The reaction Si-H + HBr → Si-Br + H2 of one molecule with one Si-H bond in amorphous SiCN:H dielectric whose H atomic fraction is 39% (represented by Si36N22C28H54) (at one 1.49 Å bond picked as typical, with the attacked Si bonded to 2 H and 2 C, and the leaving H to 1 Si, at the transition state) was studied in r²SCAN+rVV10 (remark: the glass is a bond-switching model), where its QTAIM charge of the attacked Si center equals 2.64 e, its net Bader charge on the departing H equals -0.21 e, its Bader charge on the Br atom of the molecule equals -0.64 e and its AIM charge on the hydrogen atom being transferred equals 0.12 e.